Calculated properties

- reaction SiH<sub>3</sub>CH<sub>3</sub>* → CH<sub>3</sub>* + SiH<sub>3</sub>* on Si-terminated TaSi<sub>2</sub>(10-12) precovered with 7.9 CH<sub>3</sub>O per nm², simulation cell of 1.53 nm² in the surface plane: rev-vdW-DF2 (remark: the layer has a lower arrangement that the search missed; the barrier may be too high, as the path starts above the reactants' lowest state; the surface itself rearranges; counts from the reactant's rearranged layer; the top may be too high, as its layer is in a higher form than the reactant's; the search may have missed a lower arrangement of the layer; may include a further rebuilding of the surface) C-Si bond length in the transition state (breaking bond) 2.15 Å, transition-state imaginary-mode wavenumber with immobile slab atoms, sign dropped 499 cm^-1, Bader charge on the adsorbate in the transition state (net) -0.21 e, E<sub>ZPE</sub>(TS) − E<sub>ZPE</sub>(IS) -0.03 eV
- the reaction SiHCH3* → CH3* + SiH* on Mo/Si-terminated tetragonal MoSi2(110): rev-vdW-DF2 C-Si bond length in the transition state (breaking bond) 2.39 Å, transition-state imaginary-mode wavenumber with immobile slab atoms, sign dropped 226 cm^-1, Bader charge on the adsorbate in the transition state (net) -0.41 e, E<sub>ZPE</sub>(TS) − E<sub>ZPE</sub>(IS) -0.01 eV
- SiH<sub>3</sub>CH<sub>3</sub>* → CH<sub>3</sub>* + SiH<sub>3</sub>* on the Si-terminated HfSi(210) surface (b < c < a): rev-vdW-DF2 C-Si bond length in the transition state (breaking bond) 2.12 Å, transition-state imaginary-mode wavenumber with immobile slab atoms, sign dropped 144 cm^-1, Bader charge on the adsorbate in the transition state (net) -0.67 e, E<sub>ZPE</sub>(TS) − E<sub>ZPE</sub>(IS) -0.06 eV
- SiCH3* + H* → CH4* + Si* on Pt(111): rev-vdW-DF2 C-Si bond length in the transition state (breaking bond) 2.16 Å, d<sub>TS</sub>(C-H), forming bond 1.36 Å, transition-state imaginary-mode wavenumber with immobile slab atoms, sign dropped 1163 cm^-1, Bader charge on the adsorbate in the transition state (net) 1.50 e, E<sub>ZPE</sub>(TS) − E<sub>ZPE</sub>(IS) -0.01 eV